Calculated properties

Crystal	System	Method	Remark	²H quadrupolar coupling constant (C_Q) [MHz]	Quadrupolar asymmetry
amorphous In-Ga oxide (In:Ga = 1:2)	H atom (neighbours Ga at 1.55 Å (which has 3 O); nearest O at 2.43 and 2.52 Å) at an O vacancy holding one H (charge -1; as H on metal; the missing O was bonded to 2 In and 1 Ga; nearest metals In at 1.9 Å, In at 1.9 Å, Ga at 1.9 Å, In at 3.3 Å and Ga at 3.5 Å)	r2SCAN meta-GGA	such values missed their lab check, which had only other elements; a learned potential made the glass; metals trap two of the electrons, and in HSE06 such forms are almost never as stable as charge +1	0.077	0.04